Computed values

Within HSE06 on r2SCAN geometries, a Ga atom (bonded to 4 O; 3.64 Å from the defect) at an O vacancy holding one H (charge +1; as H on metal; the missing O was bonded to 3 Ga; nearest metals Ga at 1.8 Å, Ga at 1.9 Å, Ga at 2.2 Å, Ga at 3.6 Å and Ga at 3.8 Å) in amorphous oxide of In and Ga in the atomic ratio 1:5 (remark: such values missed their lab check; a learned potential made the glass) is found to have a ⁷¹Ga quadrupole coupling constant (C_Q) of -21.0 MHz.

A Ga atom (bonded to 4 O; 2.37 Å from the defect) at interstitial H (charge -1; as H on metal; nearest metals In at 1.8 Å, Ga at 2.4 Å, Ga at 2.9 Å, In at 2.9 Å and Zn at 3.0 Å) in amorphous In-Ga-Zn-O (In:Ga:Zn = 3:2:1) was studied in DFT-r2SCAN (remark: such values missed their lab check; a learned potential made the glass; usually not the lowest form at this charge), where its ⁷¹Ga quadrupole coupling constant (C_Q) equals -29.2 MHz and its asymmetry parameter of the nuclear quadrupole interaction equals 0.51.

A Ga atom (bonded to 5 O; 3.29 Å from the defect) at interstitial H (charge -1; as a hydroxyl; nearest metals Ga at 2.5 Å, Ga at 2.7 Å, Ga at 3.1 Å, Ga at 3.3 Å and Ga at 3.3 Å) in amorphous oxide of Ga and Zn in the atomic ratio 2:1 was studied in HSE06 on r2SCAN geometries (remark: such values missed their lab check; a learned potential made the glass; metals trap two of the electrons; includes a lasting rearrangement of the glass), where its ⁷¹Ga quadrupole coupling constant (C_Q) equals -12.2 MHz.

Within HSE06 on r2SCAN geometries, a Ga atom (bonded to 5 O; 3.48 Å from the defect) at an O vacancy (charge 0; the missing O was bonded to 1 In, 2 Ga and 1 Zn; nearest metals Ga at 1.5 Å, Zn at 1.7 Å, Ga at 2.3 Å, In at 2.3 Å and Ga at 3.5 Å) in amorphous In-Ga-Zn-O (In:Ga:Zn = 1:4:1) (remark: such values missed their lab check; a learned potential made the glass) is found to have a ⁷¹Ga quadrupole coupling constant (C_Q) of 25.1 MHz.

Within DFT-r2SCAN, a Ga atom (bonded to 4 O; 3.67 Å from the defect) at interstitial H (charge -1; as a hydroxyl; nearest metals Ga at 2.5 Å, Ga at 2.6 Å, Zn at 2.6 Å, Zn at 2.9 Å and Zn at 3.4 Å) in amorphous oxide of Ga and Zn in the atomic ratio 1:1 (remark: such values missed their lab check; a learned potential made the glass; metals trap two of the electrons; includes a lasting rearrangement of the glass) is found to have a ⁷¹Ga quadrupole coupling constant (C_Q) of 16.2 MHz and an asymmetry parameter of the nuclear quadrupole interaction of 0.68.

A Ga atom (neighbours O at 1.82, 1.85, 1.96 and 1.97 Å; nearest metal Ga at 3.14 Å; 3.32 Å from the defect) at an O vacancy (charge +2; the missing O was bonded to 3 Ga; nearest metals Ga at 1.6 Å, Ga at 2.5 Å, Ga at 2.7 Å, Ga at 3.2 Å and Ga at 3.3 Å) in amorphous Ga₂O₃ was studied in LAK on r2SCAN geometries (remark: such values missed their lab check; a learned potential made the glass), where its ⁷¹Ga quadrupole coupling constant (C_Q) equals -22.1 MHz and its asymmetry parameter of the nuclear quadrupole interaction equals 0.82.

Within DFT-r2SCAN, a Ga atom (bonded to 4 O; 2.91 Å from the defect) at an O vacancy (charge 0; the missing O was bonded to 2 In and 1 Ga; nearest metals Ga at 1.4 Å, In at 2.1 Å, In at 2.5 Å, Ga at 2.9 Å and Ga at 3.3 Å) in amorphous oxide of In and Ga in the atomic ratio 1:2 (remark: such values missed their lab check; a learned potential made the glass) is found to have a ⁷¹Ga quadrupole coupling constant (C_Q) of -7.9 MHz and an asymmetry parameter of the nuclear quadrupole interaction of 0.71.

A Ga atom (bonded to 4 O; 2.74 Å from the defect) at interstitial H (charge -1; as H on metal; nearest metals Ga at 1.5 Å, Zn at 2.2 Å, Ga at 2.7 Å, Ga at 3.0 Å and Ga at 3.3 Å) in amorphous oxide of Ga and Zn in the atomic ratio 5:1 was studied in LAK on r2SCAN geometries (remark: such values missed their lab check; a learned potential made the glass; usually not the lowest form at this charge; includes a lasting rearrangement of the glass), where its ⁷¹Ga quadrupole coupling constant (C_Q) equals 6.1 MHz.

Within LAK on r2SCAN geometries, a Ga atom (bonded to 4 O; 3.38 Å from the defect) at an O vacancy holding one H (charge -1; as H on metal; the missing O was bonded to 2 Ga and 1 Zn; nearest metals Ga at 1.5 Å, Ga at 1.7 Å, Zn at 2.1 Å, Zn at 3.2 Å and Zn at 3.4 Å) in amorphous In-Ga-Zn-O (In:Ga:Zn = 1:1:2) (remark: such values missed their lab check; a learned potential made the glass; metals trap two of the electrons, and in HSE06 such forms are almost never as stable as charge +1) is found to have a ⁷¹Ga quadrupole coupling constant (C_Q) of 7.2 MHz.

A Ga atom (bonded to 4 O at 1.81 to 1.96 Å) in amorphous InGaZnO₄ generated with a cooling rate of 3 K/ps (defect-free, quenched sample 6) was studied in HSE06 on r2SCAN geometries (remark: such values missed their lab check; a learned potential made the glass), where its ⁷¹Ga quadrupole coupling constant (C_Q) equals -27.3 MHz.

A Ga atom (bonded to 5 O; 2.51 Å from the defect) at interstitial H (charge +1; as a hydroxyl; nearest metals Zn at 2.4 Å, Ga at 2.5 Å, In at 2.7 Å, Zn at 2.8 Å and Zn at 2.9 Å) in amorphous In-Ga-Zn-O (In:Ga:Zn = 1:2:1) was studied in LAK on r2SCAN geometries (remark: such values missed their lab check; a learned potential made the glass), where its ⁷¹Ga quadrupole coupling constant (C_Q) equals -13.1 MHz.

A Ga atom (bonded to 4 O; 2.41 Å from the defect) at interstitial H (charge -1; as a hydroxyl; nearest metals Ga at 2.4 Å, Ga at 2.8 Å, Zn at 2.8 Å, In at 2.9 Å and In at 3.1 Å) in amorphous In-Ga-Zn-O (In:Ga:Zn = 2:3:1) was studied in HSE06 on r2SCAN geometries (remark: such values missed their lab check; a learned potential made the glass; it may ionize in a larger cell; metals trap two of the electrons, and in HSE06 such forms are almost never as stable as charge +1; includes a lasting rearrangement of the glass), where its ⁷¹Ga quadrupole coupling constant (C_Q) equals 15.4 MHz.